First-principles data

With r2SCAN+rVV10, we obtain for Ga-doped m-ZrO2 (P21/c), 12.5 cat% Ga, with 3.12% compensating O vacancies (epitaxially strained to the (111) plane of the polar phase at -2% biaxial strain, in its own lowest-energy orientation, single Zr28Ga4O62 SQS) (remark: the monoclinic phase is strongly distorted) a mean of the two in-plane normal stresses (positive in tension) of -2.4 GPa. Calculations on Ga-doped tetragonal (P42/nmc) ZrO2 with Ga on 6.25% of cation sites and compensating vacancies on 1.56% of O sites (epitaxially strained to the (001) plane of the polar phase at -3% biaxial strain, in its own lowest-energy orientation, single Zr30Ga2O63 SQS) with r2SCAN+rVV10 yield a mean of the two in-plane normal stresses (positive in tension) of -7.8 GPa. With r2SCAN+rVV10, we obtain for tetragonal (P42/nmc) ZrO2 (clamped to the polar phase's (011) plane at +2% biaxial strain, in its own lowest orientation) a mean of the two in-plane normal stresses (positive in tension) of 5.3 GPa.